DFT results

r2SCAN+rVV10 gives amorphous Si0.54Y0.4B0.06O1.77 (remark: a learned potential made the glass) a mean Born charge (B) of 2.15 e, a mean Born charge (O) of -1.88 e, a mean Born charge (Si) of 3.22 e and a mean Born charge (Y) of 3.67 e. r2SCAN+rVV10 gives amorphous Nb0.62Ti0.2Al0.11Si0.07O2.255 (remark: a learned potential made the glass) a mean Born charge (Al) of 3.50 e, a mean Born charge (Nb) of 6.05 e, a mean Born charge (O) of -2.42 e, a mean Born charge (Si) of 4.08 e and a mean Born charge (Ti) of 5.11 e. r2SCAN+rVV10 gives amorphous Si47N43O10 at 2.877 g/cm³ (remark: a learned potential made the glass) a mean Born charge (N) of -2.60 e, a mean Born charge (O) of -2.19 e and a mean Born charge (Si) of 2.84 e. r2SCAN+rVV10 predicts that amorphous Zr0.86Bi0.09Ti0.05O1.96 (remark: a learned potential made the glass) has a mean Born charge (Bi) of 4.44 e, a mean Born charge (O) of -2.60 e, a mean Born charge (Ti) of 4.60 e and a mean Born charge (Zr) of 5.22 e. r2SCAN+rVV10 gives amorphous Si0.73Ge0.27O2 (remark: a learned potential made the glass; the cells have voids) a mean Born charge (Ge) of 3.18 e, a mean Born charge (O) of -1.61 e and a mean Born charge (Si) of 3.23 e. r2SCAN+rVV10 gives amorphous Ta0.65La0.35O2.15 (remark: a learned potential made the glass) a mean Born charge (La) of 4.40 e, a mean Born charge (O) of -2.40 e and a mean Born charge (Ta) of 5.57 e. r2SCAN+rVV10 gives amorphous La41Zr30Ta29 oxide (remark: a learned potential made the glass) a mean Born charge (La) of 4.31 e, a mean Born charge (O) of -2.56 e, a mean Born charge (Ta) of 5.75 e and a mean Born charge (Zr) of 5.04 e. r2SCAN+rVV10 gives amorphous La69Hf26Zr5 oxide (remark: a learned potential made the glass) a mean Born charge (Hf) of 4.69 e, a mean Born charge (La) of 4.13 e, a mean Born charge (O) of -2.60 e and a mean Born charge (Zr) of 4.91 e. r2SCAN+rVV10 predicts that amorphous Ta58Y31Hf11 oxide (remark: a learned potential made the glass) has a mean Born charge (Hf) of 5.21 e, a mean Born charge (O) of -2.44 e, a mean Born charge (Ta) of 5.85 e and a mean Born charge (Y) of 4.05 e. r2SCAN+rVV10 gives amorphous Hf0.54Zr0.46Ox (remark: a learned potential made the glass) a mean Born charge (Hf) of 5.02 e, a mean Born charge (O) of -2.54 e and a mean Born charge (Zr) of 5.16 e. r2SCAN+rVV10 gives amorphous Sn0.52Ga0.28In0.2O1.76 (remark: a learned potential made the glass) a mean Born charge (Ga) of 3.08 e, a mean Born charge (In) of 3.37 e, a mean Born charge (O) of -2.07 e and a mean Born charge (Sn) of 4.07 e. r2SCAN+rVV10 gives amorphous silicon yttrium oxynitride (Y/(Si+Y) = 0.28, N/(N+O) = 0.23) (remark: a learned potential made the glass) a mean Born charge (N) of -2.25 e, a mean Born charge (O) of -1.93 e, a mean Born charge (Si) of 3.22 e and a mean Born charge (Y) of 3.67 e. r2SCAN+rVV10 predicts that amorphous Ga0.4In0.31Hf0.29O1.645 (remark: a learned potential made the glass) has a mean Born charge (Ga) of 3.01 e, a mean Born charge (Hf) of 4.83 e, a mean Born charge (In) of 3.32 e and a mean Born charge (O) of -2.21 e. r2SCAN+rVV10 predicts that amorphous Ti0.48Ta0.25Ge0.2Nb0.07O2.16 (remark: a learned potential made the glass) has a mean Born charge (Ge) of 3.97 e, a mean Born charge (Nb) of 6.11 e, a mean Born charge (O) of -2.42 e, a mean Born charge (Ta) of 6.21 e and a mean Born charge (Ti) of 5.02 e. r2SCAN+rVV10 predicts that amorphous Hf0.55Lu0.34Al0.11O1.775 (remark: a learned potential made the glass) has a mean Born charge (Al) of 2.88 e, a mean Born charge (Hf) of 4.81 e, a mean Born charge (Lu) of 3.69 e and a mean Born charge (O) of -2.37 e. r2SCAN+rVV10 gives amorphous Si0.77Al0.23O1.89 (remark: a learned potential made the glass; the cells have voids) a mean Born charge (Al) of 2.64 e, a mean Born charge (O) of -1.62 e and a mean Born charge (Si) of 3.19 e.